## monoclinic Ga₂O₃, tantalum-on-gallium substitution, charge +1, spin 1/2, on the Ga site with 6 O at a mean 2.00 Å, about Cs symmetry, nucleus: Ta with 6 O at 1.97 to 2.14 Å, part of the defect and with the most spin
DFT-HSE06 results
remark: transition-metal guests' couplings missed their lab check; sensitive to the k-mesh; much of the isotropic part may be the PAW potential's error; the PAW potential made test molecules' isotropic parts too large; rough, as it's sensitive to the k-mesh; the orbital term is left out, and may be large; the isotropic part lacks core polarization; in a test radical the isotropic part was over 25% off the all-electron value
isotropic hyperfine coupling constant of ¹⁸¹Ta: -182 MHz

## monoclinic ZrO2 in P21/c, Ta on Zr's site next to a vacancy of O, charge 0, spin 1/2, on the O site with 4 Zr at a mean 2.21 Å, about C1 symmetry, nucleus: Ta with 6 O at 2.03 to 2.22 Å, part of the defect and with the most spin
DFT-HSE06 results
remark: transition-metal guests' couplings missed their lab check; much of the isotropic part may be the PAW potential's error; the PAW potential made test molecules' isotropic parts too large; the orbital term is left out, and may be large; the isotropic part lacks core polarization; in a test radical the isotropic part was over 25% off the all-electron value
isotropic hyperfine coupling constant of ¹⁸¹Ta: -246 MHz

## wurtzite AlN in P6₃mc, tantalum-on-aluminum substitution, charge -1, spin 3/2, about Cs symmetry, nucleus: Ta with 5 N at 2.08 to 2.79 Å, part of the defect and with the most spin
DFT-HSE06 results
remark: transition-metal guests' couplings missed their lab check; sensitive to the k-mesh; much of the isotropic part may be the PAW potential's error; the PAW potential made test molecules' isotropic parts too large; rough, as it's sensitive to the k-mesh; the orbital term is left out, and may be large; the isotropic part lacks core polarization; in a test radical the isotropic part was over 25% off the all-electron value
isotropic hyperfine coupling constant of ¹⁸¹Ta: -75.2 MHz

## monoclinic HfO₂ in P2₁/c, complex formed by a tantalum-on-hafnium substitution and a scandium-on-hafnium substitution, charge +1, spin 1/2, about C1 symmetry, nucleus: Ta with 7 O at 1.94 to 2.23 Å, part of the defect, 5.35 Å from the atom with the most spin
PBEsol on HSE06 geometries results
remark: transition-metal guests' couplings missed their lab check; the PAW potential made test molecules' isotropic parts too large; the isotropic part lacks core polarization
isotropic hyperfine coupling constant of ¹⁸¹Ta: -0.35 MHz

## HfZrO₄ in Pc, complex formed by a tantalum-on-hafnium substitution and a lanthanum-on-hafnium substitution, polar orthorhombic phase, Hf and Zr in alternate (001) planes, charge +1, spin 1/2, about C1 symmetry, nucleus: Ta with 7 O at 1.87 to 2.27 Å, part of the defect, 3.75 Å from the atom with the most spin
DD-PBE0 on HSE06 geometries results
remark: transition-metal guests' couplings missed their lab check; a lower, rearranged state exists; the PAW potential made test molecules' isotropic parts too large; the isotropic part lacks core polarization
isotropic hyperfine coupling constant of ¹⁸¹Ta: -0.16 MHz